Computed values

Crystal & Case & Functional & Remark & Result \\
\hline
clean (001) surface of silicon with 2×1 periodicity & reaction In (adatom) + Si (top layer) → In (top layer) + Si (adatom) (incorporation of an adatom), cell cross-section 2.36 nm² parallel to the surface & r2SCAN+rVV10 & includes a change in the dimers' buckling and spins & average bond length between In in the topmost layer and the host atoms 2.57 Å \\
AlN(10-10) surface without adsorbates & neutral In atom on Al's site, cell cross-section 1.23 nm² parallel to the surface & r2SCAN+rVV10 & - & avg. In-host bond length (top atomic layer) 2.08 Å; avg. In-host bond length (In in atomic layer 2) 2.11 Å; mean In–host bond distance with In in the 3rd atomic layer 2.12 Å; mean length of the In atom's bonds to the host (in the fourth atomic layer) 2.10 Å; mean distance from indium in the sixth atomic layer to its bonded host neighbours 2.09 Å \\